First-principles data

scalar-relativistic Hartree-Fock run on pair of neutral Ti and W atoms in vacuum, zero of energy at infinitely separated atoms, lowest electronic state obtained (remark: not checked against measurements; lacks spin-orbit coupling, which matters here) finished: interaction energy (1.6 Å apart) = 9.662 eV, interaction energy (1.8 Å apart) = 5.359 eV, interaction energy (2 Å apart) = 3.328 eV
r2SCAN+rVV10 run on one Cs atom on a substrate-free 1H-WS2 single layer with an isolated S vacancy in the upper atomic plane of S, saddle-point geometry for through-sheet diffusion finished: deformation energy of the sheet = 8.92 eV
HSE06 (partly with r2SCAN force constants) + T-matrix and Boltzmann transport run on 4H-SiC (P6_3mc), Na_Si, 1×10²⁰ cm⁻³ defects of charge -3 on quasi-cubic Si sites of the 4H lattice, mean over crystal directions, ignoring scattering by free carriers (remark: the same calculation in r2SCAN missed its lab check on dopants that give free carriers; the defect's scattering is probably a little low; from a small supercell, whose images affect the defect strongly) finished: reduction of the lattice thermal conductivity at 300 K = 50 %, added thermal resistivity at 300 K = 2.1 m K/kW
r²SCAN run on V_O–La complex (2 La in place of 2 Hf adjacent to the vacancy) near the HfO2/In3GaZn2O8 interface (both amorphous), depth in a-HfO2 = 0.1 Å, relative to interface 1 (remark: one site in one model; a lower structure may be missing; not checked against measurements) finished: passivation reaction energy (negative if exothermic) exchanging atoms with double hcp La and hcp Hf (Fermi level at mid-gap of amorphous In3GaZn2O8) = 4.67 eV
transition-state theory on rev-vdW-DF2//r2SCAN+rVV10 run on amorphous SiO2 with 4.1 OH per nm², reaction [CHO2]* + Ru(tmm)(CO)3 → [CHO2]Ru(tmm)(CO)2* + CO (Ru(tmm)(CO)3 = tricarbonyl(trimethylenemethane)ruthenium) at a full inhibitor layer of HCOOH (bound by HCOOH + OH* → CHO2* + H2O; 4.1 per nm²), less one molecule per cell,, 1.45 nm² cell, gas at 10 Pa (remark: not checked against measurements; an unconfirmed saddle; one patch of a glass that a learned potential made; the slab has a lower form; with estimated vibrations) finished: Arrhenius activation energy of the reaction from the adsorbed state (250 °C) = 1.68 eV, log10 of the rate constant of the reaction from the adsorbed state in s⁻¹ (250 °C) = -4.2, log10 of the reverse rate constant in s⁻¹ (250 °C) = 8.2, log10 of the reaction probability per collision (250 °C) = -18.4
r2SCAN+rVV10 run on Lu-doped tetragonal (P42/nmc) ZrO2 with Lu on 6.25% of cation sites and compensating vacancies on 1.56% of O sites, film constrained in plane to the (001) net of the polar phase, biaxially strained by 0%, own lowest-energy orientation, alloy modeled by one Zr30Lu2O63 SQS finished: density = 6.248 g/cm³, effective polar phonon frequency = 212 cm-1
LDA run on Sc-doped wurtzite AlN with Sc on 33.3% of cation sites, confined to alternate (0001) planes, no applied stress, Al32Sc16N48 supercell, polarization reversed uniformly by way of the layered hexagonal phase (remark: the same calculation in r2SCAN+rVV10 missed its lab check; real films switch at far lower fields) finished: intrinsic coercive field from the path's steepest slope (forward) = 11.9 MV/cm, intrinsic coercive field from the path's steepest slope (backward) = 11.8 MV/cm
GGA-PBEsol run on ordered Hf0.5Zr0.5O2 (Pc), palladium interstitial migration, an ordered alloy, path: the lowest for long-range travel along one line, charge 0 (remark: a rival form or path lies close; not checked against measurements) finished: lowest principal value of the saddle's elastic dipole less the ground state's orientation average (positive if it expands the crystal) = -8.1 eV, middle principal value of the saddle's elastic dipole less the ground state's orientation average (positive if it expands the crystal) = 5.9 eV, highest principal value of the saddle's elastic dipole less the ground state's orientation average (positive if it expands the crystal) = 17.0 eV